First-principles data

Li3Ba3Sm2ScO9 (C2221), (110) surface
functional: band alignment in G0W0 (on r2SCAN's bands)
remark: 4f levels left out
ionisation energy by G0W0 at the most stable face: 5.08 eV
electron affinity by G0W0: 0.03 eV

Mn3Ge2O10 (Cm)
functional: r2SCAN
remark: the magnetic order is undecided
largest atomic moment: 2.54 μB
magnetisation: 0.19 T
lead of parallel spins over the best other order: -13.8 meV per magnetic atom

Sc3Sb2Se (Immm)
functional: r2SCAN
density: 5.32 g/cm³
energy above competing phases: 20 meV/atom
cohesive energy: 4.63 eV/atom
states at Fermi level: 0.37 per eV per atom

Ba2Sc8Mg7Zr16C19 (P-3m1)
functional: r2SCAN
surface energy of the lowest termination of the easiest face: 0.38 J/m²
work function of the lowest termination of the easiest face: 2.37 eV